First-principles data

When ordered In0.25Ga0.75Se (P3m1) is calculated with PBE+D4, the conduction-band effective mass is 0.09 m_0.

When MgGeSn2O6 (R3) is calculated with rev-vdW-DF2 (remark: doubtful), the conduction-band effective mass is 1.37 m_0.

We ran PBEsol on BiNaTe2 (Fdd2) and found that its conduction-band effective mass is 0.10 m_0.

When SSe2Te2Zn5 (Imm2) (-2.4% uniaxial strain along [100], other dimensions held) is calculated with LDA, the conduction-band effective mass is 0.09 m_0.

When a two-dimensional crystal of ordered Sn0.5Ge0.5Se is calculated with PBEsol, the conduction-band effective mass is 0.17 m_0.

When rock-salt MgS (+2.25% biaxial strain in the (111) plane) is calculated with PBEsol, the conduction-band effective mass is 0.34 m_0.

We ran PBEsol on Al2O3 (R-3) (-1% uniaxial strain along [0001]) and found that its conduction-band effective mass is 0.39 m_0.

When Ca4ZnO5 (I4/mmm) (+0.8% uniaxial strain along [001]) is calculated with PBE, the conduction-band effective mass is 0.46 m_0.

We ran optB86b-vdW on Ba3MgNb2O9 (P-3m1) (at 10 GPa) and found that its conduction-band effective mass is 0.71 m_0.

When Cd2GaInO8Sc2 (C2/m) (-2% biaxial strain in the (010) plane) is calculated with PBE, the conduction-band effective mass is 0.26 m_0.

We ran PBEsol on YSc2GaN4 (P4mm) and found that its conduction-band effective mass is 0.46 m_0.

When GeNa2O3 (Cmc21) (-3% biaxial strain in the (001) plane) is calculated with GLLB-SC, the conduction-band effective mass is 0.55 m_0.

We ran PBE+D3(BJ) on CdMgO6Sn2 (R3) (+1.8% shear strain between [11-20] and [0001]) and found that its conduction-band effective mass is 0.20 m_0.

We ran PBEsol on AlAs3GaIn2P (Cm) (+2.4% biaxial strain in the (001) plane) (remark: doubtful: the gap is so narrow that the bands may be inverted) and found that its conduction-band effective mass is 0.03 m_0.

When H4KN2Rb (Pm) (+0.75% uniaxial strain along [100]) is calculated with PBEsol, the conduction-band effective mass is 0.40 m_0.

When GeN4Pb2Zr (Cm) (-3% biaxial strain in the (100) plane, other dimensions held) is calculated with LDA, the conduction-band effective mass is 0.43 m_0.

We ran PBE+D3 on thortveitite-type Ge2In2O7 (C2/m) (+3.6% biaxial strain in the (010) plane, other dimensions held) and found that its conduction-band effective mass is 0.18 m_0.

We ran PBEsol on BaCaO6Zr2 (Amm2) and found that its conduction-band effective mass is 0.74 m_0.

We ran PBE on ordered Hf0.25Ti0.75O2 (Immm) (remark: doubtful) and found that its conduction-band effective mass is 0.94 m_0.

We ran PBE on InN5Sc3Y (R3m) and found that its conduction-band effective mass is 0.36 m_0.

We ran PBE on GeSi2O6 (C2) (-1.5% uniaxial strain along [001]) and found that its conduction-band effective mass is 0.54 m_0.

We ran PBE+D3 on Suzuki-type CdCl8Na6 and found that its conduction-band effective mass is 0.54 m_0.

We ran PBE on Mg6S7Zn (R-3m) (+1.5% uniaxial strain along [0001]) and found that its conduction-band effective mass is 0.41 m_0.

We ran PBEsol on HfO6PbSr2 (Fm-3m) and found that its conduction-band effective mass is 0.32 m_0.